First-principles data

## Mn3WO6 (space group R-3), (01-12) surface
PET-MAD, on structures that it relaxed and DFT didn't results
remark: on (01−12), with the saddle 1.30 eV below the gas
energy barrier for dissociating gaseous H2O on the surface from a machine learning force field (MLFF), with structures optimised by the same model: 0.00 eV

## BaPd5Sn3 (space group No. 63), (010) slab
PET-MAD, on structures that it relaxed and DFT didn't results
remark: on (010), O next to Ba, H to Ba and Sn
energy barrier for dissociating gaseous H2O on the surface from a machine learning force field (MLFF), with structures optimised by the same model: 0.02 eV
ΔE‡(H2O* dissociation, MLIP//MLIP): 0.68 eV
transition-state energy for H2O dissociation (MLIP energies and geometries): 0.02 eV

## Cu2ZrSn (space group No. 194), (11-20) slab
PET-MAD, on structures that it relaxed and DFT didn't results
remark: on (11−20), with the saddle 0.46 eV below the gas
energy barrier for dissociating gaseous H2O on the surface from a machine learning force field (MLFF), with structures optimised by the same model: 0.00 eV

## MnP-type palladium monogermanide (space group No. 62), (011) slab
PET-MAD, on structures that it relaxed and DFT didn't results
remark: on (011), next to Ge
energy barrier for dissociating gaseous H2O on the surface from a machine learning force field (MLFF), with structures optimised by the same model: 0.76 eV
ΔE‡(H2O* dissociation, MLIP//MLIP): 0.94 eV
transition-state energy for H2O dissociation (MLIP energies and geometries): 0.76 eV
E_ads(dissociated H2O, adjacent fragments, MLIP//MLIP): -0.38 eV

## ScZr6N8 (space group No. 225), (100) slab
PET-MAD, on structures that it relaxed and DFT didn't results
remark: on the ScZr2N4 side of (100), with the saddle 1.09 eV below the gas
energy barrier for dissociating gaseous H2O on the surface from a machine learning force field (MLFF), with structures optimised by the same model: 0.00 eV

## Ti2TaMo2 (space group No. 166), (11-20) slab
PET-MAD, on structures that it relaxed and DFT didn't results
remark: on (11−20), with the saddle 0.53 eV below the gas
energy barrier for dissociating gaseous H2O on the surface from a machine learning force field (MLFF), with structures optimised by the same model: 0.00 eV

## FeNiSi (space group No. 62), (210) slab
PET-MAD, on structures that it relaxed and DFT didn't results
remark: on (210), O next to Fe, H to Fe and Ni
energy barrier for dissociating gaseous H2O on the surface from a machine learning force field (MLFF), with structures optimised by the same model: 0.40 eV
ΔE‡(H2O* dissociation, MLIP//MLIP): 0.98 eV
transition-state energy for H2O dissociation (MLIP energies and geometries): 0.40 eV

## MoAlSi (space group P3212), (11-21) surface
PET-MAD, on structures that it relaxed and DFT didn't results
remark: on (11−21), with the saddle 0.50 eV below the gas
energy barrier for dissociating gaseous H2O on the surface from a machine learning force field (MLFF), with structures optimised by the same model: 0.00 eV

## BaNb7O9 (space group No. 123), (001) slab
PET-MAD, on structures that it relaxed and DFT didn't results
remark: on the BaO side of (001), with the saddle 0.84 eV below the gas
energy barrier for dissociating gaseous H2O on the surface from a machine learning force field (MLFF), with structures optimised by the same model: 0.00 eV

## Ta5Al3B (space group No. 193), (10-10) slab
PET-MAD, on structures that it relaxed and DFT didn't results
remark: on (10−10), with the saddle 0.21 eV below the gas
energy barrier for dissociating gaseous H2O on the surface from a machine learning force field (MLFF), with structures optimised by the same model: 0.00 eV

## TaFeB3 (space group Cmcm), (131) surface
PET-MAD, on structures that it relaxed and DFT didn't results
remark: on (131), with the saddle 0.26 eV below the gas
energy barrier for dissociating gaseous H2O on the surface from a machine learning force field (MLFF), with structures optimised by the same model: 0.00 eV

## YHf4N6 (space group No. 63), (130) slab
PET-MAD, on structures that it relaxed and DFT didn't results
remark: on (130), with the saddle 1.08 eV below the gas
energy barrier for dissociating gaseous H2O on the surface from a machine learning force field (MLFF), with structures optimised by the same model: 0.00 eV

## ScFe2SiC (space group No. 63), (102) slab
PET-MAD, on structures that it relaxed and DFT didn't results
remark: on (102), with the saddle 0.17 eV below the gas
energy barrier for dissociating gaseous H2O on the surface from a machine learning force field (MLFF), with structures optimised by the same model: 0.00 eV

## LiIrSn4 (space group I4/mcm), (001) surface
PET-MAD, on structures that it relaxed and DFT didn't results
remark: on (001), O next to Li, H to Sn
energy barrier for dissociating gaseous H2O on the surface from a machine learning force field (MLFF), with structures optimised by the same model: 0.55 eV
ΔE‡(H2O* dissociation, MLIP//MLIP): 1.20 eV
transition-state energy for H2O dissociation (MLIP energies and geometries): 0.55 eV